Simulation summary

Q: What does r2SCAN give for monoclinic V₂La₂Ge₃ (C2/m)?
A: The net magnetization is 0.00 μ_B/atom.

Q: What does r2SCAN give for orthorhombic IrRhRuV (Pmmm)?
A: The modulus of elasticity in shear is 184 GPa and the Young's modulus is 460 GPa.

Q: What does r2SCAN give for triclinic Nb₆Li₅O₁₈ (P1)?
A: The B_0 is 106 GPa.

Task: estimate the PBEsol+DMFT at 600 K with a fixed double counting, paramagnetic result for FePd2Be3 (P4/mmm) (double counting: fixed, bands: pbesol, kelvin: 600).
Answer: DMFT gap in the paramagnetic phase 0.0 eV, correlation-induced mass enhancement calculated with DMFT 2.61, electronic specific heat coefficient γ per formula unit from dynamical mean-field theory 33.4 mJ/(mol K²), largest long-lived local moment along one axis in paramagnetic DMFT 1.24 Bohr magnetons and largest unscreened (instantaneous) local moment along one axis within DMFT 1.95 Bohr magnetons